Calculated properties

[PET-OMAD-S (machine-learned potential)] rhombohedral CaZn₃Se₃Te (R3m, #160): formation energy = -0.8 eV/atom
[optB88-vdW] tetragonal TiNi₄Al₅ (P4/mmm, #123), -2% biaxial strain in the (001) plane: density of states N(E) averaged over approximately E_F ± 0.2 eV = 0.496 states/eV per atom
[HSE] triclinic Co₈P₈Te₅Se₃ (P1, #1): theoretical lowest direct bandgap = 1.296 eV, orientationally averaged effective hole mass (harmonic average) = 0.379 m₀
[MVS] tetragonal LaPdAuSn₂ (P4/nmm, #129), -0.75% uniaxial strain along [110]: density of states N(E) averaged over approximately E_F ± 0.2 eV = 0.364 states/eV per atom